DFT results

We ran DFT-r2SCAN on Bi2 Nb1 Ti8 (space group C2/m, No. 12) and found that its heat of formation is -0.14 eV per atom.
When C40H24F4N2O8Rh2 (space group P-1, No. 2) is calculated with r²SCAN+rVV10, the heat of formation is -0.28 eV per atom.
We ran DFT-r2SCAN on Ag1 Au1 La2 Rh1 (space group P2_1/m, No. 11) and found that its heat of formation is -0.67 eV per atom.
We ran r²SCAN+U on Ca1 O10 Si4 V1 (space group P4/ncc, No. 130) and found that its heat of formation is -3.02 eV per atom.
When κ-Hf9V4S is calculated with DFT-r2SCAN, the heat of formation is -0.23 eV per atom.
We ran DFT-r2SCAN on Fe3 Pt1 (space group Pm-3n, No. 223) and found that its heat of formation is -0.21 eV per atom.
We ran DFT-r2SCAN on Cu5 Ni1 S4 (space group Pmmn, No. 59) and found that its heat of formation is -0.23 eV per atom.
We ran DFT-r2SCAN on Ba2 Ge3 In1 Pt4 (space group P-4m2, No. 115) and found that its heat of formation is -0.79 eV per atom.